Calculated properties

| formula | case | method | remark | result |
|---|---|---|---|---|
| amorphous GaZnO_x (Ga/Zn = 5/1) | O atom (bonded to 2 Ga and 2 Zn; 3.36 Å from the defect) at interstitial H (charge -1; as a hydroxyl; nearest metals Ga at 2.3 Å, Zn at 2.4 Å, Ga at 2.6 Å, Ga at 3.1 Å and Zn at 3.2 Å) | HSE06 on r2SCAN geometries | such values missed their lab check; a learned potential made the glass; metals trap two of the electrons | ¹⁷O QCC (C_Q) 2.67 MHz |
| amorphous GaZnO_x (Ga/Zn = 1/1) | O atom (bonded to 2 Ga and 1 Zn; 2.92 Å from the defect) at interstitial H (charge -1; as H on metal; nearest metals Ga at 1.6 Å, Zn at 2.1 Å, Ga at 2.9 Å, Zn at 3.0 Å and Zn at 3.3 Å) | r²SCAN | such values missed their lab check; a learned potential made the glass; usually not the lowest form at this charge; the sign means little, as η is near 1 | ¹⁷O QCC (C_Q) -4.94 MHz; electric field gradient asymmetry parameter 0.94 |
| amorphous InGaO_x (In/Ga = 1/1) | O atom (bonded to 3 In; 3.98 Å from the defect) at interstitial H (charge +1; as a hydroxyl; nearest metals Ga at 2.4 Å, In at 2.6 Å, In at 2.6 Å, In at 2.7 Å and In at 2.9 Å) | HSE06 on r2SCAN geometries | such values missed their lab check; a learned potential made the glass | ¹⁷O QCC (C_Q) 6.19 MHz |
| amorphous InGaO_x (In/Ga = 2/1) | O atom (bonded to 1 In and 2 Ga at 1.82 to 2.14 Å), defect-free, quenched sample 5 | r²SCAN | such values missed their lab check; a learned potential made the glass; the sign means little, as η is near 1 | ¹⁷O QCC (C_Q) 4.21 MHz; electric field gradient asymmetry parameter 0.91 |
| a-InGaZnO (In:Ga:Zn = 1:2:1) | O atom (bonded to 1 In, 1 Ga and 1 Zn; 3.05 Å from the defect) at an O vacancy holding one H (charge +1; as H on metal; the missing O was bonded to 1 In and 2 Ga; nearest metals Ga at 1.8 Å, In at 2.3 Å, Zn at 2.8 Å, Zn at 2.8 Å and Zn at 3.1 Å) | HSE06 on r2SCAN geometries | such values missed their lab check; a learned potential made the glass | ¹⁷O QCC (C_Q) 5.55 MHz |
| amorphous GaZnO_x (Ga/Zn = 1/5) | O atom (bonded to 1 Ga and 2 Zn at 1.84 to 1.96 Å) (the higher in coupling of 2 such), defect-free, quenched sample 4 | r²SCAN | such values missed their lab check; a learned potential made the glass | ¹⁷O QCC (C_Q) 5.59 MHz; electric field gradient asymmetry parameter 0.48 |
| InGaZnO4 in the amorphous state | O atom (neighbours Ga at 1.89 Å (which has 4 O), Zn at 1.91 Å (3 O), Zn at 2.09 Å (4 O), In at 2.33 Å (4 O); 3.5 Å from the defect) at an O vacancy holding one H (charge -1; as H on metal; the missing O was bonded to 3 In; nearest metals In at 1.7 Å, In at 1.8 Å, In at 2.2 Å, Zn at 3.1 Å and In at 3.2 Å) | r²SCAN | such values missed their lab check; a learned potential made the glass; it may ionize in a larger cell; metals trap two of the electrons, and in HSE06 such forms are almost never as stable as charge +1 | ¹⁷O QCC (C_Q) 2.96 MHz; electric field gradient asymmetry parameter 0.23 |
| a-InGaZnO (In:Ga:Zn = 10:1:1) | O atom (bonded to 4 In; 3.27 Å from the defect) at an O vacancy (charge +2; the missing O was bonded to 4 In; nearest metals In at 2.1 Å, In at 2.2 Å, In at 2.5 Å, In at 2.7 Å and In at 3.0 Å) | HSE06 on r2SCAN geometries | such values missed their lab check; a learned potential made the glass; includes a lasting rearrangement of the glass | ¹⁷O QCC (C_Q) 3.95 MHz |
| amorphous In-Ga-Zn oxide (In:Ga:Zn = 3:2:1) | O atom (bonded to 2 In and 1 Ga; 2.77 Å from the defect) at interstitial H (charge -1; as a hydroxyl; nearest metals Ga at 2.3 Å, Ga at 2.6 Å, Zn at 2.6 Å, Ga at 2.7 Å and In at 2.9 Å) | LAK on r2SCAN geometries | such values missed their lab check; a learned potential made the glass; it may ionize in a larger cell; metals trap two of the electrons, and in HSE06 such forms are almost never as stable as charge +1 | ¹⁷O QCC (C_Q) 4.50 MHz |
| a-InGaZnO (In:Ga:Zn = 1:1:4) | O atom (bonded to 1 In and 3 Zn; 3.45 Å from the defect) at an O vacancy holding one H (charge -1; as H on metal; the missing O was bonded to 1 In and 2 Zn; nearest metals Zn at 1.6 Å, Zn at 1.8 Å, In at 1.8 Å, Zn at 2.8 Å and In at 2.9 Å) | r²SCAN | such values missed their lab check; a learned potential made the glass; metals trap two of the electrons, and in HSE06 such forms are almost never as stable as charge +1; the sign means little, as η is near 1 | ¹⁷O QCC (C_Q) -2.47 MHz; electric field gradient asymmetry parameter 0.92 |
| In2O3 in the amorphous state | O atom (bonded to 4 In; 3.35 Å from the defect) at an O vacancy (charge 0; the missing O was bonded to 4 In; nearest metals In at 1.7 Å, In at 2.0 Å, In at 2.3 Å, In at 2.7 Å and In at 3.4 Å) | HSE06 on r2SCAN geometries | such values missed their lab check; a learned potential made the glass | ¹⁷O QCC (C_Q) -0.83 MHz |
| a-InGaZnO (In:Ga:Zn = 2:3:1) | O atom (bonded to 2 In and 2 Ga; 3.32 Å from the defect) at interstitial H (charge +1; as a hydroxyl; nearest metals Ga at 2.6 Å, In at 2.7 Å, In at 2.7 Å, Zn at 3.2 Å and Ga at 3.2 Å) | LAK on r2SCAN geometries | such values missed their lab check; a learned potential made the glass; includes a lasting rearrangement of the glass | ¹⁷O QCC (C_Q) 2.87 MHz |
| amorphous InZnO_x (In/Zn = 1/2) | O atom (bonded to 1 In and 3 Zn; 3.75 Å from the defect) at an O vacancy (charge +2; the missing O was bonded to 1 In and 3 Zn; nearest metals Zn at 2.5 Å, In at 2.8 Å, Zn at 2.9 Å, Zn at 3.0 Å and Zn at 3.1 Å) | HSE06 on r2SCAN geometries | such values missed their lab check; a learned potential made the glass | ¹⁷O QCC (C_Q) -2.14 MHz |
| a-InGaZnO (In:Ga:Zn = 1:4:1) | O atom (bonded to 2 Ga and 1 Zn at 1.83 to 1.98 Å), defect-free, quenched sample 6 | HSE06 on r2SCAN geometries | such values missed their lab check; a learned potential made the glass | ¹⁷O QCC (C_Q) 6.11 MHz |
| amorphous In-Ga-Zn oxide (In:Ga:Zn = 3:1:1) | O atom (bonded to 1 In and 2 Zn; 3.04 Å from the defect) at interstitial H (charge +1; as a hydroxyl; nearest metals In at 2.6 Å, In at 2.6 Å, In at 2.6 Å, Ga at 2.7 Å and In at 2.8 Å) | LAK on r2SCAN geometries | such values missed their lab check; a learned potential made the glass; includes a lasting rearrangement of the glass | ¹⁷O QCC (C_Q) 5.10 MHz |
| amorphous InZnO_x (In/Zn = 2/1) | O atom (bonded to 4 In; 3.50 Å from the defect) at interstitial H (charge -1; as a hydroxyl; nearest metals In at 2.4 Å, In at 2.5 Å, Zn at 2.6 Å, In at 2.7 Å and In at 2.8 Å) | HSE06 on r2SCAN geometries | such values missed their lab check; a learned potential made the glass; it may ionize in a larger cell; metals trap two of the electrons, and in HSE06 such forms are almost never as stable as charge +1; includes a lasting rearrangement of the glass | ¹⁷O QCC (C_Q) 3.21 MHz |